DFT results

We ran r2SCAN on one impact of a neutral 25 eV H atom on monolayer of WSe2 (incident along the normal, on a line that passes 0.51 Å from Se at the top and 1.48 Å from W 1.7 Å below the top, slab at 0 K, at the moment of the greatest force on the projectile) (remark: not checked against measurements; the pseudopotentials make the closest collision's repulsion too low; one trajectory, not a mean) and found that its potential energy U, with U = 0 for the slab at rest and the projectile infinitely far away is 23.42 eV.
When one impact of a neutral 50 eV Ar atom on silicon (111) capped with CH3, one group per top silicon atom (incident along the normal, on a line that passes 1.03 Å from H 2.3 Å above the top and 1.30 Å from H 2.3 Å above the top, slab at 0 K, at the moment of the greatest force on the projectile) is calculated with RPBE on r2SCAN geometries (remark: not checked against measurements; one trajectory, not a mean), the potential energy U, with U = 0 for the slab at rest and the projectile infinitely far away is 28.88 eV.
We ran RPBE on r2SCAN geometries on one impact of a neutral 25 eV Ar atom on clean Mo(110) surface (incident perpendicular to a 0 K slab, targeted 0.1 Å from the uppermost Mo atom, undeflected path passing 0.10 Å from a top Mo atom and 1.47 Å from one 2.1 Å below the top, at the instant of peak force on the projectile) (remark: not checked against measurements; one trajectory, not a mean) and found that its potential energy U, with U = 0 for the slab at rest and the projectile infinitely far away is 19.25 eV.
When one impact of a neutral 50 eV Kr atom on fluorinated monoclinic HfO2(-111) at a coverage of 18.3 F nm⁻² (impinging along the normal, aimed 0.1 Å from the highest Hf, with the line 0.54 Å from an F atom 1.8 Å over the top and 0.10 Å from an Hf atom in the top level, surface at 0 K, at maximum projectile force) is calculated with r2SCAN+rVV10 on r2SCAN geometries (remark: not checked against measurements; one trajectory, not a mean), the potential energy U, with U = 0 for the slab at rest and the projectile infinitely far away is 18.93 eV.
We ran r2SCAN+rVV10 on r2SCAN geometries on one impact of a neutral 25 eV Ar atom on Si0.5Ge0.5(100)-(2×1), with one H on each dimer atom (incident along the normal, aimed at a point 0.1 Å from the highest Si atom, on a line that passes 0.50 Å from H 1.4 Å above the top and 0.10 Å from Si at the top, slab at 0 K, at the moment of the greatest force on the projectile) (remark: not checked against measurements; one trajectory, not a mean) and found that its potential energy U, with U = 0 for the slab at rest and the projectile infinitely far away is 11.28 eV.
We ran RPBE on r2SCAN geometries on one impact of a neutral 75 eV Ar atom on bare Cu(111) (incident along the normal, aimed at a point 0.1 Å from the middle of the widest gap between the top atoms, on a line that passes 1.36 Å from Cu at the top and 1.47 Å from Cu at the top, slab at 0 K, at the moment of the greatest force on the projectile) (remark: not checked against measurements; one trajectory, not a mean) and found that its potential energy U, with U = 0 for the slab at rest and the projectile infinitely far away is 39.93 eV.
We ran r2SCAN on one impact of a neutral 50 eV Ar atom on bare a-Al2O3 (incidence along the surface normal, lateral distance 0.79 Å to the O atom 0.6 Å below the top and 0.88 Å to the Al atom 1.2 Å below the top, slab temperature 0 K, at peak projectile force) (remark: not checked against measurements; one trajectory, not a mean; a learned potential made the glass) and found that its potential energy U, with U = 0 for the slab at rest and the projectile infinitely far away is 21.41 eV.
We ran r2SCAN on one impact of a neutral 50 eV Ar atom on α-cristobalite SiO2(101) with 4.9 OCH3 per nm² (incident along the normal, on a line that passes 2.00 Å from H 1.9 Å above the top and 1.51 Å from H 0.6 Å above the top, slab at 0 K, at the moment of the greatest force on the projectile) (remark: not checked against measurements; one trajectory, not a mean) and found that its potential energy U, with U = 0 for the slab at rest and the projectile infinitely far away is 27.25 eV.
We ran r2SCAN on one impact of a neutral 5 eV F atom on pristine TiN(100) (impacting along the normal, in-plane distances 1.08 Å from the uppermost N and 1.12 Å from Ti 0.2 Å below the top, at 0 K, when the force on the projectile peaks) (remark: not checked against measurements; one trajectory, not a mean) and found that its potential energy U, with U = 0 for the slab at rest and the projectile infinitely far away is 1.96 eV.
We ran PBEsol on r2SCAN geometries on one impact of a neutral 25 eV Ar atom on AlN(0001) with 0.75 ML NH2 and 0.25 ML NH3 on top Al sites (normal incidence (θ = 0°), target point 0.1 Å from the highest Al atom, passing 0.75 Å from H 0.6 Å above the top and 0.90 Å from H 0.5 Å above the top, slab held at 0 K, at F_max on the projectile) (remark: not checked against measurements; one trajectory, not a mean) and found that its potential energy U, with U = 0 for the slab at rest and the projectile infinitely far away is 7.93 eV.